Calculated properties

Crystal & System & Functional & Remark & Result \\
\hline
amorphous indium gallium zinc oxide with an atomic ratio of In:Ga:Zn = 1:1:4 & O atom (neighbours Ga at 1.84 Å (which has 3 O), Zn at 1.96 Å (4 O), In at 2.07 Å (6 O); 3.0 Å from the defect) at an O vacancy (charge 0; the missing O was bonded to 1 Ga and 2 Zn; nearest metals Zn at 1.5 Å, Ga at 1.6 Å, Zn at 1.8 Å, Zn at 3.4 Å and In at 3.6 Å), broadened by 1 eV, energy scale aligned to the experimental peak of ZnO & r²SCAN with half a core hole & such values missed their lab check; a learned potential made the glass & O K-edge XANES onset energy at σ = 0.25 Mb 531.05 eV; normalized first moment of the O K-edge XAS spectrum over 528–548 eV 538.93 eV; O K-edge XAS peak position (1st of 2 peaks) 534.5 eV; hν at the 2nd of 2 O K-edge absorption maxima 537.1 eV \\
amorphous InGaZnO4 (cooled at 3 K/ps) & O atom (neighbours Ga at 1.83 Å (which has 4 O), Ga at 1.87 Å (5 O), In at 2.22 Å (5 O); 3.32 Å from the defect) at an O vacancy (charge 0; the missing O was bonded to 2 In and 1 Zn; nearest metals In at 1.8 Å, In at 1.9 Å, Zn at 2.0 Å, Ga at 3.0 Å and Zn at 3.4 Å), 1 eV broadening, energy scale calibrated to ZnO's measured peak & r²SCAN with a full core hole & such values missed their lab check; a learned potential made the glass & O K-edge XANES onset energy at σ = 0.25 Mb 531.77 eV; normalized first moment of the O K-edge XAS spectrum over 528–548 eV 539.08 eV; O K-edge XAS peak position (1st of 3 peaks) 535.3 eV; hν at the 2nd of 3 O K-edge absorption maxima 538.4 eV; E_peak (O K-edge absorption, peak 3 of 3) 545.7 eV \\
amorphous indium gallium zinc oxide with an atomic ratio of In:Ga:Zn = 1:1:2 & O atom (neighbours Ga at 1.80 Å (which has 4 O), Ga at 2.06 Å (6 O), In at 2.11 Å (5 O); 3.51 Å from the defect) at an O vacancy (charge 0; the missing O was bonded to 1 In, 1 Ga and 2 Zn; nearest metals Zn at 1.6 Å, Zn at 1.7 Å, In at 2.1 Å, Ga at 2.9 Å and Ga at 3.7 Å), broadened by 1 eV, energy scale aligned to the experimental peak of ZnO & r²SCAN with a full core hole & such values missed their lab check; a learned potential made the glass; includes a lasting rearrangement of the glass & O K-edge XANES onset energy at σ = 0.25 Mb 531.77 eV; normalized first moment of the O K-edge XAS spectrum over 528–548 eV 538.74 eV; O K-edge XAS peak position (1st of 4 peaks) 533.4 eV; hν at the 2nd of 4 O K-edge absorption maxima 535.4 eV; E_peak (O K-edge absorption, peak 3 of 4) 539.9 eV; location of the 4th of 4 maxima in the O K-edge absorption cross-section 546.7 eV \\
a-InZnO (In:Zn = 1:1) & O atom (of those within 4 Å) whose 1s level changes most at an O vacancy (charge 0) & r²SCAN with a full core hole & such values missed their lab check; a learned potential made the glass; some sites may ionize in a larger cell; some sites aren't minima in HSE06; some sites include a lasting rearrangement of the glass & O K-edge XAS onset energy averaged over 15 sites (at a cross section of 0.25 Mb, broadened by 1 eV, aligned to the experimental ZnO peak) 531.40 eV; minimum O K-edge absorption onset over 15 sites (cross-section threshold 0.25 Mb, 1 eV broadening, calibrated to the measured ZnO peak) 530.77 eV; 15-site maximum of the O K-shell photoabsorption threshold Eth (0.25 Mb crossing, 1 eV smearing, calibrated to the experimental ZnO peak position) 532.25 eV; site-to-site variation in the oxygen K-edge onset (1σ, 15 sites) 0.38 eV; O K-edge absorption onset averaged over the 5 sites bonded to 2 In and 2 Zn (0.25 Mb threshold, 1 eV broadening, calibrated to the measured ZnO peak) 531.33 eV; O K-edge absorption onset averaged over the 5 sites bonded to 1 In and 3 Zn (0.25 Mb threshold, 1 eV broadening, calibrated to the measured ZnO peak) 531.73 eV \\
amorphous indium gallium zinc oxide with an atomic ratio of In:Ga:Zn = 1:3:6 & O atom (neighbours Ga at 1.86 Å (which has 4 O), Zn at 1.96 Å (4 O), In at 2.15 Å (6 O); 2.49 Å from the defect) at an O vacancy (charge +2; the missing O was bonded to 1 Ga and 3 Zn; nearest metals Zn at 2.1 Å, Ga at 2.3 Å, Zn at 2.5 Å, Zn at 2.6 Å and Zn at 3.1 Å), broadened by 1 eV, energy scale aligned to the experimental peak of ZnO & r²SCAN with half a core hole & such values missed their lab check; a learned potential made the glass; includes a lasting rearrangement of the glass & O K-edge XANES onset energy at σ = 0.25 Mb 531.58 eV; normalized first moment of the O K-edge XAS spectrum over 528–548 eV 538.81 eV; O K-edge XAS peak position (1st of 2 peaks) 537.2 eV; hν at the 2nd of 2 O K-edge absorption maxima 545.5 eV \\
amorphous indium gallium zinc oxide with an atomic ratio of In:Ga:Zn = 4:2:3 & O atom (neighbours Zn at 1.98 Å (which has 4 O), Zn at 2.03 Å (4 O), In at 2.15 Å (5 O), In at 2.28 Å (4 O); 2.82 Å from the defect) at an O vacancy (charge 0; the missing O was bonded to 2 In and 2 Zn; nearest metals In at 2.1 Å, Zn at 2.1 Å, Zn at 2.6 Å, In at 3.2 Å and In at 3.5 Å), broadened by 1 eV, energy scale aligned to the experimental peak of ZnO & r²SCAN with half a core hole & such values missed their lab check; a learned potential made the glass; it may ionize in a larger cell; includes a lasting rearrangement of the glass & O K-edge XANES onset energy at σ = 0.25 Mb 530.58 eV; normalized first moment of the O K-edge XAS spectrum over 528–548 eV 538.20 eV; O K-edge XAS peak position (1st of 2 peaks) 534.9 eV; hν at the 2nd of 2 O K-edge absorption maxima 538.2 eV \\
amorphous indium gallium zinc oxide with an atomic ratio of In:Ga:Zn = 2:1:1 & O atom (neighbours Zn at 1.83 Å (which has 3 O), In at 2.06 Å (5 O), In at 2.17 Å (6 O)), undefected host, quenched structure no. 1, broadening width 1 eV, energies corrected to reproduce the experimental peak in ZnO & LAK with a full core hole on r²SCAN geometries & such values missed their lab check; a learned potential made the glass & O K-edge XANES onset energy at σ = 0.25 Mb 531.19 eV; normalized first moment of the O K-edge XAS spectrum over 528–548 eV 538.63 eV; O K-edge XAS peak position (1st of 3 peaks) 533.2 eV; hν at the 2nd of 3 O K-edge absorption maxima 538.3 eV; E_peak (O K-edge absorption, peak 3 of 3) 541.8 eV \\
amorphous indium gallium zinc oxide with an atomic ratio of In:Ga:Zn = 1:2:1 & O atom (neighbours Ga at 1.87 Å (which has 5 O), Ga at 1.88 Å (5 O), Zn at 2.01 Å (5 O)), undefected host, quenched structure no. 1, broadening width 1 eV, energies corrected to reproduce the experimental peak in ZnO & LAK with a full core hole on r²SCAN geometries & such values missed their lab check; a learned potential made the glass & O K-edge XANES onset energy at σ = 0.25 Mb 531.74 eV; normalized first moment of the O K-edge XAS spectrum over 528–548 eV 539.12 eV; O K-edge XAS peak position (1st of 5 peaks) 533.7 eV; hν at the 2nd of 5 O K-edge absorption maxima 536.5 eV; E_peak (O K-edge absorption, peak 3 of 5) 539.3 eV; location of the 4th of 5 maxima in the O K-edge absorption cross-section 543.2 eV \\
amorphous-phase In2O3 & O atom (neighbours In at 2.08 Å (which has 4 O), In at 2.19 Å (4 O), In at 2.24 Å (5 O), In at 2.29 Å (7 O); 2.55 Å from the defect) at an O vacancy (charge 0; the missing O was bonded to 3 In; nearest metals In at 1.8 Å, In at 1.8 Å, In at 2.5 Å, In at 3.4 Å and In at 3.7 Å), broadened by 1 eV, energy scale aligned to the experimental peak of ZnO & LAK with a full core hole on r²SCAN geometries & such values missed their lab check; a learned potential made the glass & O K-edge XANES onset energy at σ = 0.25 Mb 530.91 eV; normalized first moment of the O K-edge XAS spectrum over 528–548 eV 538.26 eV; O K-edge XAS peak position (1st of 3 peaks) 533.6 eV; hν at the 2nd of 3 O K-edge absorption maxima 540.8 eV; E_peak (O K-edge absorption, peak 3 of 3) 544.1 eV \\
amorphous indium gallium zinc oxide with an atomic ratio of In:Ga:Zn = 10:1:1 & O atom (neighbours Ga at 1.88 Å (which has 4 O), In at 2.14 Å (5 O), In at 2.40 Å (6 O)), undefected host, quenched structure no. 4, broadening width 1 eV, energies corrected to reproduce the experimental peak in ZnO & r²SCAN with a full core hole & such values missed their lab check; a learned potential made the glass & O K-edge XANES onset energy at σ = 0.25 Mb 531.50 eV; normalized first moment of the O K-edge XAS spectrum over 528–548 eV 538.18 eV; O K-edge XAS peak position (only peak) 533.9 eV \\
amorphous indium gallium zinc oxide with an atomic ratio of In:Ga:Zn = 2:1:2 & O atom (neighbours Zn at 1.96 Å (which has 4 O), In at 2.15 Å (5 O), In at 2.16 Å (6 O), In at 2.25 Å (6 O)), undefected host, quenched structure no. 4, broadening width 1 eV, energies corrected to reproduce the experimental peak in ZnO & r²SCAN with a full core hole & such values missed their lab check; a learned potential made the glass & O K-edge XANES onset energy at σ = 0.25 Mb 531.66 eV; normalized first moment of the O K-edge XAS spectrum over 528–548 eV 538.37 eV; O K-edge XAS peak position (1st of 2 peaks) 534.0 eV; hν at the 2nd of 2 O K-edge absorption maxima 538.3 eV \\
amorphous indium gallium zinc oxide with an atomic ratio of In:Ga:Zn = 3:1:2 & O atom (neighbours Ga at 1.82 Å (which has 4 O), In at 2.11 Å (5 O), Zn at 2.18 Å (4 O), In at 2.22 Å (6 O); 1.58 Å from the defect) at an O vacancy (charge +2; the missing O was bonded to 1 In, 2 Ga and 1 Zn; nearest metals Zn at 2.0 Å, In at 2.1 Å, Ga at 2.2 Å, Ga at 2.3 Å and In at 3.7 Å), broadened by 1 eV, energy scale aligned to the experimental peak of ZnO & r²SCAN with a full core hole & such values missed their lab check; a learned potential made the glass; includes a lasting rearrangement of the glass & O K-edge XANES onset energy at σ = 0.25 Mb 531.97 eV; normalized first moment of the O K-edge XAS spectrum over 528–548 eV 538.86 eV; O K-edge XAS peak position (1st of 2 peaks) 534.2 eV; hν at the 2nd of 2 O K-edge absorption maxima 539.8 eV \\
amorphous indium gallium zinc oxide with an atomic ratio of In:Ga:Zn = 4:1:1 & O atom (neighbours In at 2.05 Å (which has 5 O), In at 2.08 Å (6 O), In at 2.11 Å (6 O)), undefected host, quenched structure no. 3, broadening width 1 eV, energies corrected to reproduce the experimental peak in ZnO & r²SCAN with half a core hole & such values missed their lab check; a learned potential made the glass & O K-edge XANES onset energy at σ = 0.25 Mb 531.32 eV; normalized first moment of the O K-edge XAS spectrum over 528–548 eV 538.34 eV; O K-edge XAS peak position (1st of 2 peaks) 533.3 eV; hν at the 2nd of 2 O K-edge absorption maxima 538.1 eV \\
a-InGaO (In:Ga = 3:1) & O atom (neighbours Ga at 1.86 Å (which has 4 O), In at 2.13 Å (5 O), In at 2.21 Å (5 O); 2.43 Å from the defect) at an O vacancy (charge +2; the missing O was bonded to 3 In and 1 Ga; nearest metals In at 2.2 Å, Ga at 2.3 Å, In at 2.3 Å, In at 2.8 Å and Ga at 3.1 Å), broadened by 1 eV, energy scale aligned to the experimental peak of ZnO & r²SCAN with half a core hole & such values missed their lab check; a learned potential made the glass & O K-edge XANES onset energy at σ = 0.25 Mb 531.56 eV; normalized first moment of the O K-edge XAS spectrum over 528–548 eV 538.42 eV; O K-edge XAS peak position (1st of 3 peaks) 534.8 eV; hν at the 2nd of 3 O K-edge absorption maxima 537.3 eV; E_peak (O K-edge absorption, peak 3 of 3) 538.6 eV \\
a-InGaO (In:Ga = 1:1) & mean spectrum of 8 random O atoms, undefected host, quenched structure no. 2, broadening width 1 eV, energies corrected to reproduce the experimental peak in ZnO & r²SCAN with half a core hole & such values missed their lab check; a learned potential made the glass & O K-edge XANES onset energy at σ = 0.25 Mb 531.89 eV; normalized first moment of the O K-edge XAS spectrum over 528–548 eV 538.80 eV; O K-edge XAS peak position (1st of 2 peaks) 535.2 eV; hν at the 2nd of 2 O K-edge absorption maxima 538.2 eV \\
amorphous indium gallium zinc oxide with an atomic ratio of In:Ga:Zn = 1:3:2 & O atom (neighbours Zn at 1.88 Å (which has 4 O), Zn at 1.95 Å (4 O), In at 2.12 Å (5 O)), undefected host, quenched structure no. 2, broadening width 1 eV, energies corrected to reproduce the experimental peak in ZnO & r²SCAN with a full core hole & such values missed their lab check; a learned potential made the glass & O K-edge XANES onset energy at σ = 0.25 Mb 531.06 eV; normalized first moment of the O K-edge XAS spectrum over 528–548 eV 538.56 eV; O K-edge XAS peak position (1st of 5 peaks) 532.4 eV; hν at the 2nd of 5 O K-edge absorption maxima 535.1 eV; E_peak (O K-edge absorption, peak 3 of 5) 538.1 eV; location of the 4th of 5 maxima in the O K-edge absorption cross-section 540.7 eV \\